Simulation summary

We ran r2SCAN+rVV10 on HfSn2S2Se4 (P3m1) and found that its calculated density is 5.913 g/cm^3, its mean NN distance is 2.651 Å, its cell parameter a is 3.747 Å, its c-axis lattice parameter is 18.38 Å and its Hf-site bond length averaged over the 6 nearest neighbours is 2.668 Å.
We ran HSE06 on Pb3ZnSTe3 (R3m) (remark: doubtful: the cell may not be fully relaxed) and found that its calculated density is 7.731 g/cm^3, its mean NN distance is 3.021 Å, its cell parameter a is 4.364 Å, its c-axis lattice parameter is 43.05 Å and its Zn-site bond length averaged over the 6 nearest neighbours is 2.941 Å.
When AuIn₂ (Fm3̄m) (+1% biaxial strain in the (110) plane) is calculated with r²SCAN, the calculated density is 9.887 g/cm^3, the mean NN distance is 2.846 Å, the smallest first-neighbour distance of indium is 2.846 Å, the distance from indium to the furthest atom in its first coordination sphere is 2.864 Å and the lattice strain perpendicular to the (110) planes is -1.169 %. When unstrained AuIn2 (Fm-3m) is measured, the density is 10.3 g/cm³.
We ran r²SCAN on In₅PAsSb₃ (Imm2) and found that its calculated density is 5.460 g/cm^3, its mean NN distance is 2.727 Å, its cell parameter a is 4.489 Å, its length of lattice vector b is 4.489 Å, its c-axis lattice parameter is 31.55 Å and its In-site bond length averaged over the 4 nearest neighbours is 2.746 Å.
We ran r²SCAN on MgZrIrAl (F4̄3m) and found that its calculated density is 8.403 g/cm^3, its mean NN distance is 2.780 Å, its cell parameter a is 6.420 Å and its Al-site bond length averaged over the 8 nearest neighbours is 2.780 Å.
When Hg2Al (Cmmm) is calculated with r²SCAN, the calculated density is 10.59 g/cm^3, the mean NN distance is 2.871 Å, the cell parameter a is 5.317 Å, the length of lattice vector b is 12.57 Å, the c-axis lattice parameter is 4.019 Å and the Hg-site bond length averaged over the 12 nearest neighbours is 3.217 Å.
When gallium(III) antimonide (GaSb) (R3̄m) is calculated with r²SCAN, the calculated density is 5.468 g/cm^3, the mean NN distance is 2.566 Å, the cell parameter a is 4.344 Å, the c-axis lattice parameter is 21.35 Å and the shortest distance between gallium and a neighbouring atom is 2.464 Å. Experimentally, GaSb (F-43m) has a density of 5.6137 g/cm³ (single crystal, 298 K).
When Ti₃Pt (P6₃/mmc) is calculated with r²SCAN, the calculated density is 8.705 g/cm^3, the mean NN distance is 2.710 Å, the cell parameter a is 5.571 Å, the c-axis lattice parameter is 4.808 Å and the Pt-site bond length averaged over the 12 nearest neighbours is 2.823 Å.